Computed values

At the DFT (r2SCAN) level, tetragonal Hf2ZrSnSe8 (space group I-42m) shows an atomic volume of 24 Å³/atom. At the PET-MAD-S 1.6 (machine-learned potential) level, a two-dimensional (2D) nanosheet of BiSb3Se2Te4 (remark: without LO-TO splitting) shows a maximum zone-center phonon frequency (no LO-TO splitting) of 195 cm^-1. According to MACE-MPA-0 (machine-learned potential), trigonal ordered Zr0.5Ti0.5Se2 (space group P-3m1) (remark: doubtful: it includes the strain energy of another functional's geometry) has a formation energy of -1.2 eV/atom. At the DFT-PBE level, cubic tricesium antimonide (space group Fm-3m) (+2.4% equibiaxial strain in (110)) shows an atomic volume of 53 Å³/atom. At the DFT-PBEsol level, MnP-type nickel monosilicide (space group Pnma) ((010)-plane biaxial strain: -2.4%, cell clamped out of plane) shows an electronic DOS in a window of about ±0.2 eV centered on the Fermi energy of 0.231 states/eV per atom and an average in-plane stress (σxx + σyy)/2 (tensile > 0) of -9.946 GPa. According to DFT (r2SCAN), orthorhombic FePtNi6 (space group Pmm2) has an electronic DOS in a window of about ±0.2 eV centered on the Fermi energy of 1.085 states/eV per atom, a spin polarization P close to the Fermi level of -73.61 % and a maximum site-projected spin moment of 3.175 μ_B. According to DFT-PBEsol, monoclinic SiO2 (silicon(IV) oxide) (space group C2/c) has a lattice constant a of 8.886 Å, a cell length b of 4.954 Å, a c-axis length of 8.888 Å, a density ρ of 2.201 g cm⁻³, an average nearest-neighbor distance of 1.615 Å and an angle β between the conventional lattice vectors a and c of 112.1 deg. In experiments on SiO2 (phase not stated), the density is 2.6 g/cm³ (298 K). According to SevenNet-l3i5 (machine-learned potential), rhombohedral TiTaCSi (space group R3m) (under an applied pressure of 4.5 GPa) has an atomic volume of 13 Å³/atom. According to MACE-MPA-0 (machine-learned potential), monoclinic ordered Pd2Ge0.5Si0.5 (space group C2/m) (remark: without LO-TO splitting) has a maximum zone-center phonon frequency (no LO-TO splitting) of 296 cm^-1. According to AM05, Ag2FBr (space group Amm2) (at 8 GPa) has an electronic DOS in a window of about ±0.2 eV centered on the Fermi energy of 0.030 states/eV per atom. At the rev-vdW-DF2 level, Ge4Se3Te (space group Pm) (-3% biaxial strain in the (001) plane, other dimensions held) shows an energy difference ΔE with respect to the unstrained lattice of 15.41 meV per atom and an average in-plane stress (σxx + σyy)/2 (tensile > 0) of -3.509 GPa. At the DFT-PBE level, monoclinic Ti2HfO5 (space group Cm) (+1.2% equibiaxial strain in (001)) (remark: doubtful: it includes the strain energy of another functional's geometry) shows an energy difference ΔE with respect to the unstrained lattice of -3.380 meV per atom.